Calculated properties

According to vdW-DF2, ZrCl3 [P63/mcm] has a ΔEf of -2.03 eV atom⁻¹. In the lab, ZrCl3 (trigonal, P-3m1) shows a formation enthalpy of -714.2 kJ/mol (298 K).